DFT results

[HSE06] Be2PdS3 in P-4m2: volume = 15.8 Å³/atom
[r2SCAN+rVV10] NaSrGaH₆ in F-43m: volume = 15.0 Å³/atom
[r2SCAN, from the optical spectrum] NaSr3Mg4Rh2 in Pm, wavelength: 633, thickness: 10: Drude plasma frequency = 3.19 eV
[Boltzmann equation in PET-MAD, on a structure that the potential relaxed and DFT didn't] Sr₂Pb in Pnma, temperature: 300: relative coherence contribution to the lattice thermal conductivity at 300 K (BTE, machine-learned potential) = 9 %, Γ_4ph/Γ_total of heat-carrying modes (300 K, BTE, ML potential) = 8 %, phonon mean free path at which the normalized cumulative κL reaches 0.5 (BTE with an MLFF, T = 300 K) = 16.4 nm
[r2SCAN+rVV10] Li₂SiS₃ in Cmc2₁: dh = 1.2 pC/N, minimum principal strain per unit electric field along the polar axis = -5.0 pC/N, maximum shear-mode piezoelectric charge coefficient = 9.7 pC/N, highest piezoelectric coupling k² for thickness-shear vibration = 3.2 %
[B3LYP] CsTlO₂ in R-3m: net magnetization = 0.00 Bohr magnetons per atom
[r2SCAN, of the electrons alone, at long wavelengths] Ruddlesden–Popper Sr₃Ti₂O₇ in I4/mmm: index of refraction = 2.216, double refraction = 0.046
[r2SCAN] NaPb2SbTe4 in C2/m: formation energy per atom = -0.52 eV atom⁻¹
[r2SCAN, from the optical spectrum] Li₂Mg₃Hg₃ in P6₃/mcm: Drude plasma frequency = 5.74 eV
[r2SCAN+rVV10] YIrC in Pmmm: ħω_p (largest principal component) = 6.33 eV, difference between the maximum and minimum plasma frequencies = 4.06 eV
[r2SCAN] Sr₂InN in Cmcm: formation energy per atom = -0.65 eV atom⁻¹
[r2SCAN+rVV10] HgSiSe₃ in P2₁: formation energy per atom = -0.37 eV atom⁻¹
[r2SCAN+rVV10] K₂PtH₄ in P4₂/mnm: theoretical band gap Eg = 3.58 eV
[HSE06] MgGeSiO₅ in C2/c: volume = 10.6 Å³/atom
[r2SCAN+rVV10, from the Fermi surface] Pr₂PtSi₃ in P6/mmm: average plasma frequency ωp = 3.38 eV
[r2SCAN, static, by perturbation theory] Li₂TlBi₃F₁₆ in P-4: static powder d_eff = 6.54 pm/V, maximum static SHG coefficient for parallel polarizations = 8.94 pm/V